At the RPBE ΔSCF on r2SCAN+rVV10 geometries level, a surface Pt atom (bonded to 9 Pt, and to C and Co of the adsorbate; 0.3 Å above the adsorbate-free surface's top heavy atom) beside the adsorbed product of the step CoCp(CO)2 → Co(C5H5)(CO)* + CO* on clean Pt(111) (surface coverage 0.94 nm⁻²) (remark: its lab check passed, but had no case like this; not fully relaxed in its magnetic state; the product may have lower forms) shows a Pt 4f7/2 binding energy (referenced to the Fermi level, calibrated to one measured line) of 71.54 eV and an E$_B$(Pt 4f7/2) − E$_B$(substrate Pt 4f7/2) of 0.48 eV.